The reaction O-Ge(OEt)3* + H2O → O-Ge(OH)(OEt)2* + EtOH (co-reactant's ligand exchange; following O-H* + Ge(OEt)4 → O-Ge(OEt)3* + EtOH; the grafted Ge is bonded to one O of the surface) on α-cristobalite SiO2(101) with 4.9 single silanols per nm² (1.63 nm² cell) was studied in r²SCAN+rVV10, where its highest occupied level of the slab (after the step, with any gaseous product gone, relative to vacuum) equals -7.16 eV, its lowest unoccupied level of the slab (after the step, with any gaseous product gone, relative to vacuum) equals -1.57 eV and its change in the cell's outward dipole (after the step, with any gaseous product gone, from the surface before the step) equals -0.28 e Å.